DFT results

compound  symmetry  case  theory  remark  result
GeAsSe  Pnna  interstitial Ni  r2SCAN+rVV10 with HSE06 band edges  a lower state may be missing; a further charge may be stable; a charge may not be stable  maximum stable charge state 2 e
germanium  -  Al diffusing interstitially, path: the lowest for long-range travel, charge +1  HSE06  the same calculation in r2SCAN missed its lab check  migration volume (positive if pressure raises the barrier) 3.7 Å³; rate of change of the diffusion barrier with equibiaxial tensile strain in the (001) plane -22 meV/%; minimum strain derivative of the migration barrier over orientations, uniaxial stress along [110] (tensile strain positive) -37 meV/%; highest change in migration barrier per unit tensile strain over all orientations, uniaxial stress along [110] 15 meV/%
ruthenium  P6_3/mmc  Ge_Ru at the (10-11) CTB  r2SCAN  -  Q_Bader of Ge on the tighter site of the fault plane 0.17 e; Ge nearest-neighbor distance, tighter site in the fault plane 2.54 Å; Bader charge on Ge in the bulk-like region far from the fault 0.18 e; dNN(Ge) far from the fault 2.667 Å; relaxation volume far from the fault 1.0 Å³
SiHI2 surface species on the mixed Ni–Si termination of NiSi(111) with cyclopentadienyl (Cp) preadsorbed at an areal density of 1.9 nm⁻²  -  1.54 nm² cell  optB88-vdW//rev-vdW-DF2  the same calculation in rev-vdW-DF2 missed its lab check on clean surfaces  formation energy taking HI(g), SiH4(g) and H2(g) as reference states -3.01 eV
clean Si(111)-2×2 with adatoms  -  band of the symmetric P-H stretch of PH2 bonded to Si (one mode per cell) at the reacting site after the step PH3(g) → PH2* + H* (at an adatom and the nearest rest atom (bare Si and bare Si)), 1.5 nm² cell  PBEsol  the product may have lower forms  harmonic wavenumber 2272 cm-1
gaseous Nb(NtBu)(OH)  -  name: (tert-butylimido)(hydroxo)niobium  binary-encounter-Bethe (BEB) theory on Hartree-Fock orbitals with an ωB97M-V threshold  not checked against measurements; Hartree-Fock's electronic state may differ from DFT's; a ground state's spin is unsure  8 eV total electron ionisation (EI) cross-section 0.343 Å²; 10 eV total electron ionisation (EI) cross-section 0.936 Å²; 12 eV total electron ionisation (EI) cross-section 1.80 Å²; 15 eV total electron ionisation (EI) cross-section 3.65 Å²; 20 eV total electron ionisation (EI) cross-section 7.81 Å²; 30 eV total electron ionisation (EI) cross-section 13.7 Å²
WO(OH)Cl2/W(110)  -  -  r2SCAN+rVV10//rev-vdW-DF2  the same calculation in rev-vdW-DF2 missed its lab check; some starts fell apart, so it may be short-lived  E_form using solid W and HCl, H2O and H2 gases as references -5.23 eV
4H-SiC(0001) with hydrogen surface termination  -  reaction NH2(g) + H* → NH3(g) (abstraction by a radical) at a surface Si atom, 0.98 nm² cell  r2SCAN+rVV10  so low a frequency is only rough  lower bound on the imaginary barrier frequency ω‡ 186 cm-1
LaOs2  P6_3/mmc  r2SCAN structure  HSE06  -  mean Fermi velocity vF 4.11 ×10⁵ m/s
wurtzite AlN  P63mc  interstitial Fe, charge +1, 3 unpaired electrons, no free-carrier scattering, 1e20 defects/cm³, averaged over directions  HSE06 (partly with r2SCAN force constants) + T-matrix and Boltzmann transport  the same calculation in r2SCAN missed its lab check on dopants that give free carriers; the defect's scattering is probably a little low; leaves out scattering by the defect's spin or reorientation  κ_lat at 300 K with boundary scattering (L = 20 nm) 26.7 W/m-K; κ_lat at 300 K with boundary scattering (L = 100 nm) 53.2 W/m-K; κ_lat at 300 K with boundary scattering (L = 1000 nm) 90.4 W/m-K
antipolar orthorhombic (Pbca) HfO2 with Ge on 25% of the cation sites  -  stress-free, one quasi-random Hf24Ge8O64 cell  r2SCAN  not checked against measurements  smallest pseudocubic lattice constant 5.005 Å; median of the three pseudocubic lattice parameters 5.046 Å; longest pseudocubic axis 5.123 Å
(101)-oriented α-cristobalite SiO2 with 4.9 × 10¹⁴ surface NH2 groups/cm²  -  Hf atom (in C9H24HfN3; bonded to 3 N, and to 2 N of the surface) of the adsorbed product of the step N-H* + Hf(NEtMe)4 → N-Hf(NEtMe)3* + HNEtMe, coverage 0.61 per nm²  r2SCAN ΔSCF on r2SCAN+rVV10 geometries  not checked against measurements; one of several forms of this termination; the surface is metastable, as it has a lower form; the product may have lower forms; less sure for a transition metal in a compound  Hf 4f7/2 BE shift (ref. Hf bound to 4 N in gaseous TEMAH) -0.51 eV; initial-state part of the Hf 4f7/2 shift (relative to Hf bonded to 4 N in gaseous Hf(NEtMe)4) 0.02 eV; final-state (screening) part of the Hf 4f7/2 shift (relative to Hf bonded to 4 N in gaseous Hf(NEtMe)4) -0.53 eV
reaction Si3H8(g) + e⁻ → SiH(SiH3)2⁺(g) + H(g) + 2e⁻  -  -  B2GP-PLYP-D3(BJ)//ωB97X-D3(BJ)  not checked against measurements  thermodynamic threshold energy at 0 K 10.88 eV
m-hafnium oxide  -  point defect Si_Hf, charge -1, spin 1/2, about C1 symmetry, nucleus: O with 3 Hf at 2.07 to 2.13 Å, 2.76 Å from the atom with the most spin  PBEsol on HSE06 geometries  -  isotropic part of the ¹⁷O hyperfine tensor -42.5 MHz; oxygen-17 anisotropic hyperfine constant b, defined by A∥ = a + 2b -4.52 MHz; oxygen-17 quadrupole coupling constant (QCC) 0.71 MHz; atomic spin population (Voronoi partitioning) 0.052 electrons
amorphous In-Ga-Zn-O (In:Ga:Zn = 1:3:6)  -  O atom (of a hydroxyl; neighbours Ga at 1.98 Å (which has 4 O), Zn at 2.07 Å (5 O), Zn at 2.10 Å (4 O); H at 0.975 Å; 0.97 Å from the defect) at interstitial H (charge -1; as a hydroxyl; nearest metals Ga at 2.4 Å, Zn at 2.5 Å, Zn at 2.6 Å, Zn at 2.7 Å and Ga at 2.9 Å)  HSE06 ΔSCF on r2SCAN geometries  a learned potential made the glass; metals trap two of the electrons, and in HSE06 such forms are almost never as stable as charge +1; includes a lasting rearrangement of the glass; without the cell's charged background, about 0.2 eV higher per unit of positive charge  core-electron binding energy shift ΔCEBE of O 1s from the O mean in the defect-free film 2.14 eV
chlorine-on-oxygen substitutional defect in InGaZnO4 (amorphous, 3 K/ps cooling)  -  mean over sites  DD-PBE0  a learned potential made the glass; not checked against measurements  O vacancy filling energy relative to ½Cl2 (q = 0 empty, q = +1 filled, EF at the CBM, negative if exothermic) -1.31 eV; O vacancy filling energy relative to ½Cl2 (q = +2 empty, q = +1 filled, EF at the CBM, negative if exothermic) -2.17 eV
hydroxylated m-ZrO2(-111) slab carrying 4.5 bridging OH per nm²  -  bis(ethylcyclopentadienyl)ruthenium adsorbed on a full inhibitor layer of acetic acid (bound by AcOH + OH* → C2H3O2* + H2O; 4.5 per nm²), 1.33 nm² cell  transition-state theory on rev-vdW-DF2//r2SCAN+rVV10  not checked against measurements; with estimated vibrations  Arrhenius parameter Ea of molecular desorption at 250 °C 0.70 eV; log10 of the rate coefficient for molecular desorption in s⁻¹ at 150 °C 9.9; log10 of the rate coefficient for molecular desorption in s⁻¹ at 250 °C 11.5; log10 of the rate coefficient for molecular desorption in s⁻¹ at 350 °C 12.6
sapphire (alumina)  -  point defect Au_i  r2SCAN with HSE06 band edges  a lower state may be missing; spin-orbit coupling matters here, and is left out; less sure for a partly filled d or f shell; the carriers may be the host's own; the host's gap may be too narrow; the guest may have taken a host atom's site  (+/2+) charge transition level above the VBM 3.10 eV; (+/2+) charge transition level below the CBM 5.01 eV; (-/+) charge transition level above the VBM 5.67 eV; (-/+) charge transition level below the CBM 2.44 eV
SrTiO3 (perovskite)  -  (111) film clamped to the lattice of BaSnO3, space group Cc, pseudocubic axes a ≤ b ≤ c, single domain at 0 K and fixed strain  r2SCAN+rVV10 with PBEsol's Born charges and ε∞  this method missed its lab check; the cell is polar, so this may be a frozen ferroelectric's response; r2SCAN+rVV10 missed a lab check of how strain shifts anatase's soft mode; omits the quantum motion that keeps real SrTiO3 non-polar  change in out-of-plane polarization from 0 to 1 MV/cm, for the softer sign of the field 2.82 μC/cm²; stored energy density U (E = 1 MV/cm, out of plane, softer polarity) 1.40 J/cm³
surface decomposition of Mo(CH2CHCH)* to Mo* + CH2CHCH* over Mo(110)  -  -  RPBE//rev-vdW-DF2  -  activation barrier relative to the adsorbed reactant 0.31 eV
isolated neutral V–Au atom pair  -  lowest electronic state found, relative to the separate atoms  scalar-relativistic MP2  not checked against measurements  interatomic potential energy U(r) at r = 0.35 Å 6748.8 eV; interatomic potential energy U(r) at r = 0.4 Å 4602.9 eV; interatomic potential energy U(r) at r = 0.45 Å 3232.7 eV; interatomic potential energy U(r) at r = 0.5 Å 2337.4 eV; interatomic potential energy U(r) at r = 0.6 Å 1290.9 eV; interatomic potential energy U(r) at r = 0.7 Å 724.7 eV
beta-silicon nitride  P6_3/m  V_Si–Ge_Si pair, in its lowest form at each charge  r2SCAN  not checked against measurements  charge-state -2 relaxation volume, Fermi level pinned to the valence band edge 2.7 Å³; relaxation volume in charge state -2 with the Fermi level at the conduction band minimum -2.0 Å³; dE_f/dε_∥ ((001) biaxial strain, tension positive, charge state -2, EF = E_VBM) 19 meV/%; dE_f/dε for uniaxial stress ∥ [100] (ε > 0 in tension, q = -2, EF = E_VBM, min. over orientations) -43 meV/%; max. dE_f/dε over orientations (uniaxial stress ∥ [100], tensile ε > 0, q = -2, EF = E_VBM) 93 meV/%
gaseous RuBr2⁻  -  quartet, anion of: ruthenium dibromide  ωB97X-D3(BJ)  -  Ru–Br interatomic distance (central atom to ligand) 2.443 Å; Br-Ru-Br bond angle 179 °
rearranged bare β-Ga2O3(010) after HBr adsorption to a coverage of 0.7 nm⁻²  -  reaction HBr(g) → HBr(surface, split or whole), 1.37 nm² cell  rev-vdW-DF2//r2SCAN+rVV10  not checked against measurements  integral reaction energy at this coverage, averaged from zero coverage -2.23 eV
periodic stack of TiO2 and SiO2 (001) layers sharing one rutile lattice  -  2 and 1 cation planes in turn, stress-free, space group P21/c, the ideal rutile cell's axes a ≤ b  r2SCAN+rVV10  not checked against measurements  lattice constant a 4.444 Å; unit-cell dimension b 4.444 Å; c-axis lattice constant 2.868 Å; volume per formula unit 28.32 Å³; largest absolute difference between a cell angle and 90° 0.1 °
Hf(OMe)4 adsorbed on TiN(111), with a full layer of O in the places of the next N, and H on one O in three  -  coverage 1.08 per nm², intact  vdW-DF2  an idealized termination  shortest bond length between an Hf atom of the adsorbate and an O atom of the surface 2.28 Å
the gas-phase dissociative electron attachment e⁻ + MoF5(OH) → MoF5⁻ + OH  -  -  r2SCAN-D4//ωB97X-D3(BJ)  not checked against measurements  thermodynamic threshold energy at 0 K 0.29 eV
Os  P63/mmc  free-standing 0.55 nm diameter [10-10] nanowire, 8 atoms per repeat  r2SCAN  magnetic here, unlike the bulk, perhaps spuriously; functionals differ widely on its moments; its moments gain little, and may vanish with more k-points; a lower magnetic state may have been missed  max. site magnetic moment 0.17 μB; minimum local magnetic moment (negative if antiparallel to the largest) 0.00 μB; net total of the atom-resolved magnetic moments (8-atom cell) 0.60 μB
isolated neutral Te–Ba atom pair  -  lowest electronic state found, relative to the separate atoms  scalar-relativistic LDA  not checked against measurements  interatomic potential energy U(r) at r = 0.35 Å 10279.6 eV; interatomic potential energy U(r) at r = 0.4 Å 7160.1 eV; interatomic potential energy U(r) at r = 0.45 Å 5125.1 eV; interatomic potential energy U(r) at r = 0.5 Å 3755.9 eV; interatomic potential energy U(r) at r = 0.6 Å 2064.9 eV; interatomic potential energy U(r) at r = 0.7 Å 1239.9 eV
amorphous Ta2O5 with 4.7 OH per nm²  -  reaction O-H* + Hf(NMe2)4 → O-Hf(NMe2)3* + HNMe2 (Hf(NMe2)4 = tetrakis(dimethylamido)hafnium) at a full inhibitor layer of trimethoxy(propyl)silane (bound by Si(nPr)(OMe)3 + H* → SiC5H13O2* + CH4O; 1.6 per nm²), 1.27 nm² cell  optB88-vdW//r2SCAN+rVV10  not checked against measurements; one patch of a glass that a learned potential made; other bonds change too; the slab has a lower form  apparent activation energy relative to the separated reactants -1.61 eV; final-state energy with products adsorbed, relative to reactants at infinite separation -2.21 eV; ΔE, separated reactants → separated products -1.91 eV
elementary step Ti(CH3)2* + * → Ti(CH2)(CH3)* + H* on C54-TiSi2(111) with Si termination  -  -  harmonic transition-state theory on optB88-vdW//rev-vdW-DF2  the same calculation in rev-vdW-DF2 missed its lab check on barriers  log10 k_fwd (s⁻¹) at 200 °C 1.8; log10 k_fwd (s⁻¹) at 300 °C 3.5; log10 k_fwd (s⁻¹) at 400 °C 4.7; log10 of the reverse rate constant in s⁻¹ at 300 °C, per site at unit coverages 4.2
amorphous In-Ga-Zn-O (In:Ga:Zn = 2:1:1)  -  O atom (bonded to 2 In, 1 Ga and 1 Zn at 1.93 to 2.16 Å), defect-free, quenched sample 5  r2SCAN with semicore states  such values missed their lab check; a learned potential made the glass  ¹⁷O QCC (C_Q) 1.62 MHz